Computed values

cubic ZrOS by PBE → shear elastic modulus 52.3 GPa, Young's modulus E 139 GPa
Cr2As in P4/nmm by PBE → shear elastic modulus 68 GPa, Young's modulus E 175 GPa
AlPtSb in F-43m by r2SCAN → shear elastic modulus 26 GPa, Young's modulus E 72 GPa
LaGdC4 in Cmmm by r2SCAN → shear elastic modulus 39 GPa, Young's modulus E 105 GPa
VMnO2F4 in P1 by r2SCAN+U → shear elastic modulus 39.6 GPa, Young's modulus E 84.1 GPa
Bi2O3 in Cmc21 by r2SCAN+rVV10 → shear elastic modulus 13 GPa, Young's modulus E 33 GPa [experimental value: Bi2O3 (β (tetragonal)): Young's modulus 90 GPa (490 nm film on fused quartz, (021) oriented, nanoindentation)]
Al2CO in Pna21 by r2SCAN → shear elastic modulus 92 GPa, Young's modulus E 233 GPa
Sn4IrK in I4/mcm by r2SCAN → shear elastic modulus 22 GPa, Young's modulus E 54 GPa
GaPt2Li in I4/mmm by r2SCAN → shear elastic modulus 71 GPa, Young's modulus E 188 GPa
Ru4BaB4 in P42/n by PBE → shear elastic modulus 85 GPa, Young's modulus E 223 GPa
Ga4Ir4Ca in P4/mmm by r2SCAN → shear elastic modulus 67 GPa, Young's modulus E 178 GPa
Os2HfLiH6 in Fm-3m by r2SCAN → shear elastic modulus 34 GPa, Young's modulus E 95 GPa